DFT results

Formula; Symmetry; System; Theory; D(E) averaged from about 0.2 eV below to about 0.2 eV above E_F [states/eV per atom]
Mg2LaSnGe; #107; -; LDA; 0.417
Y4ScCu5; #123; (1 1 0) surface, slab thickness = 9.6 Å; r²SCAN; 0.871
LaIr2Al2; #129; (1 0 0) surface, slab thickness = 8.5 Å; optB88-vdW; 0.594
Ta4CN; #12; (0 1 0) surface, slab thickness = 9.3 Å; PBEsol; 0.622